- orthorhombic Ga (elemental gallium) [Cmcm, #63], (1 1 0) surface, 10.5 Å film: PBEsol ⟨dNN⟩ 2.698 Å, film thickness (nucleus to nucleus) 7.516 Å, shortest interatomic distance 2.698 Å
- Ru5Pt [P-6m2], (11-20) surface, 8.1 Å film: r²SCAN ⟨dNN⟩ 2.556 Å, film thickness (nucleus to nucleus) 6.768 Å, shortest interatomic distance 2.494 Å
- tetragonal TaVO5 [P4/n, #85], (1 0 0) surface, 3.4 Å film: PBEsol ⟨dNN⟩ 1.738 Å, film thickness (nucleus to nucleus) 2.490 Å, shortest interatomic distance 1.617 Å
- tetragonal LiCl (lithium chloride) [P42/mnm, #136], (1 1 0) surface, 11.6 Å film: HSE06 ⟨dNN⟩ 2.276 Å, film thickness (nucleus to nucleus) 10.47 Å, shortest interatomic distance 2.188 Å
- hexagonal Ta3VN4 [P-6m2, #187], (11-20) surface, 4.3 Å film: r²SCAN ⟨dNN⟩ 2.054 Å, film thickness (nucleus to nucleus) 2.809 Å, shortest interatomic distance 1.974 Å
- trigonal TaCo2NiSi5 [P3m1, #156], (11-20) surface, 5.7 Å film: PBEsol ⟨dNN⟩ 2.279 Å, film thickness (nucleus to nucleus) 4.099 Å, shortest interatomic distance 2.245 Å
- Zr4NbPd3, (110)-cut slab, about 7 Å thick, with Ag for the outermost Pd: PBEsol ⟨dNN⟩ 2.809 Å, height difference Δz between the highest and lowest atoms 5.184 Å, distance from a substituted site to the nearest host atom in the film 2.893 Å
- trigonal WMoCrC3 [P3m1, #156], (11-20) surface, 8.5 Å film: r²SCAN ⟨dNN⟩ 2.044 Å, film thickness (nucleus to nucleus) 7.071 Å, shortest interatomic distance 1.886 Å
- NaCl-type gallium(III) phosphide, (0 0 1) surface, 5.1 Å film: r²SCAN ⟨dNN⟩ 2.435 Å, film thickness (nucleus to nucleus) 2.869 Å, shortest interatomic distance 2.435 Å
- Sn2S3 [P21/m], sheet, 1 layer: r²SCAN+rVV10 ⟨dNN⟩ 2.560 Å, height difference Δz between the highest and lowest atoms 3.803 Å, lattice constant a 3.698 Å, cell length b 10.59 Å
- Mg3Y3Pt2Al [P-62m], (10-10) surface, 6.4 Å film: r²SCAN ⟨dNN⟩ 2.756 Å, film thickness (nucleus to nucleus) 5.034 Å, shortest interatomic distance 2.688 Å
- monoclinic Sn5BiSe6 [C2/m, #12], (0 1 0) surface, 6.2 Å film: r²SCAN ⟨dNN⟩ 2.944 Å, film thickness (nucleus to nucleus) 4.044 Å, shortest interatomic distance 2.937 Å